Computed values

Formula, Symmetry, System, Functional, Double donor level (+2/+1) above Ev [eV], Double donor level (+2/+1) below Ec [eV]
AlSiP3, Pnma, Si vacancy, r2SCAN with HSE06 band edges, 0.62, 0.25